formula; method; remark; log10 k_fwd (s⁻¹) at 200 °C; log10 k_fwd (s⁻¹) at 300 °C; log10 k_fwd (s⁻¹) at 400 °C; log10 of the backward rate constant in site⁻¹ s⁻¹ at 300 °C and unit coverages
decomposition of surface-bound CCHCHCHCHC to surface-bound CCHCHCHCC and hydrogen adatom on Ir(100); harmonic transition-state theory on optB88-vdW//rev-vdW-DF2; the same calculation in rev-vdW-DF2 missed its lab check on barriers; 8.5; 9.3; 9.9; 5.5